Y₂Ga [I4/mmm] by HSE => calculated band gap 0.0 eV